At the r2SCAN+rVV10 on r2SCAN geometries level, one impact of a neutral 35 eV Ar atom on p(2×1)-O/Mo(110) with O at 0.5 ML in 3-fold hollow sites (impinging along the normal, 0.1 Å off the middle of the widest gap between top atoms, lateral distances 1.57 Å to Mo sitting 0.1 Å below the top and 1.60 Å to Mo sitting 0.1 Å below the top, 0 K slab, when the force on the projectile peaks) (remark: not checked against measurements; one trajectory, not a mean) shows a relative potential energy (reference: substrate at rest, projectile far from the surface) of 18.44 eV.